| compound | symmetry | functional | result |
|---|---|---|---|
| Sc3AlTe6 | Cmc21 | r2SCAN+rVV10 | Te 5p-band center vs. VBM (occupied states) -2.53 eV |
| Na3PaSr2Te6 | #12 | r2SCAN+rVV10 | Te 5p-band center vs. VBM (occupied states) -1.20 eV |
| CuLaSrTe3 | #63 | r2SCAN+rVV10 | Te 5s-band center vs. VBM (occupied states) -10.64 eV; occupation n_5p per Te atom 4.9; Te 5p-band center vs. VBM (occupied states) -2.25 eV |
| Cl8GeMn3 | #166 | r2SCAN+U+rVV10 | Cl 3p-band center vs. VBM (occupied states) -2.95 eV |
| BaBr6Pu | #148 | r2SCAN+U | Br 4p-band center vs. VBM (occupied states) -1.13 eV |
| AuKPaTe3 | #63 | r2SCAN+rVV10 | Pa 5f-band center vs. VBM (occupied states) -0.70 eV; occupation n_5s per Te atom 1.7; Te 5s-band center vs. VBM (occupied states) -11.32 eV; occupation n_5p per Te atom 4.5; Te 5p-band center vs. VBM (occupied states) -2.78 eV |
| CuLaSe3Sr | #63 | r2SCAN+rVV10 | Se 4p-band center vs. VBM (occupied states) -2.38 eV |
| CeCs2Pd3S6 | #69 | r2SCAN+rVV10 | Pd 4d-band center vs. VBM (occupied states) -2.48 eV; occupation n_3p per S atom 4.6; S 3p-band center vs. VBM (occupied states) -2.38 eV |
| Cl6Hg2Sn | #15 | r2SCAN+rVV10 | Cl 3p-band center vs. VBM (occupied states) -2.39 eV |
| CaCl6MnTl | #147 | r2SCAN+U+rVV10 | Cl 3p-band center vs. VBM (occupied states) -2.24 eV |
| CdCu2GeS2Te2 | #42 | r2SCAN | S 3p-band center vs. VBM (occupied states) -4.21 eV |
| As2SSe2 | #12 | r2SCAN+rVV10 | S 3p-band center vs. VBM (occupied states) -3.16 eV |
| AuI3Tl | #12 | r2SCAN+rVV10 | I 5p-band center vs. VBM (occupied states) -1.81 eV |
| Bi3CeK3S8 | #166 | r2SCAN+rVV10 | Bi 6s-band center vs. VBM (occupied states) -9.40 eV; occupation n_6p per Bi atom 2.1; occupation n_3p per S atom 4.8; S 3p-band center vs. VBM (occupied states) -1.57 eV |
| Tl2MgHgCl6 | P21/c | r2SCAN+rVV10 | Cl 3p-band center vs. VBM (occupied states) -1.83 eV |
| Bi2SSe2 | #62 | r2SCAN+rVV10 | S 3p-band center vs. VBM (occupied states) -2.22 eV |